- unpassivated Ge(111)-2×2 surface with germanium adatoms, reaction NH3(g) → NH2* + H* (dissociative adsorption; NH2 goes to the Ge adatom and H to the Ge rest atom) at an adatom and the nearest rest atom (bare Ge and bare Ge), A = 1.66 nm² per surface cell: RPBE//r2SCAN+rVV10 (remark: r2SCAN+rVV10 missed its lab check on barriers) activation barrier (from the adsorbed state) 1.02 eV, transition-state energy (relative to the separated reactants) 0.90 eV, reverse barrier 0.88 eV
- low-cristobalite SiO2(101) with 4.9 NH2 per square nanometre, etch step (*O)SiF3 + Cl2(g) → *OCl + SiClF3(g) (Cl2 breaking the last Si-O back bond; once the site has reacted with 2 HF), simulation cell of 1.63 nm²: RPBE//r2SCAN+rVV10 (remark: r2SCAN+rVV10 missed its lab check on barriers; a lower path may exist; the surface is metastable, as it has a lower form) activation barrier (from the adsorbed state) 3.11 eV, transition-state energy (relative to the separated reactants) 2.98 eV, reverse barrier (from the adsorbed products) 1.47 eV
- amorphous Si3N4 with 4.3 NH2 and 4.3 NH per nm², etch step (*N)2(*NH)Si(NH2) + HF(g) → (*N)(*NH)SiF(NH2) + *NH (HF breaking the Si-N back bond (to *N)), at the Si that starts bonded to N at 1.71, N at 1.71, N at 1.81 and N at 1.85 Å, whose 1.85 Å bond breaks, 1.16 nm² cell: HSE06-D3(BJ)//r2SCAN+rVV10 (remark: r2SCAN+rVV10 missed its lab check on barriers; a higher saddle may lie on the way; its edge-sharing tetrahedra may be unusually reactive; one patch of a glass that a learned potential made; one site of one small amorphous model; the surface is metastable, as it has a lower form) activation barrier (from the adsorbed state) 1.42 eV, transition-state energy (relative to the separated reactants) 0.53 eV, reverse barrier 2.67 eV, overall barrier (largest rise from any state to a later one) 1.42 eV
- (110) surface of silicon with every outermost atom terminated by a single hydrogen atom, etch step (*Si)(*SiH)Si(OH)2 + HF(g) → (*Si)SiF(OH)2 + *SiH2 (HF breaking the Si-Si chain bond; once the site has reacted with 1 H2O), simulation cell of 1.25 nm²: RPBE//r2SCAN+rVV10 (remark: r2SCAN+rVV10 missed its lab check on barriers) activation barrier (from the adsorbed state) 1.72 eV, transition-state energy (relative to the separated reactants) 1.43 eV, reverse barrier 1.41 eV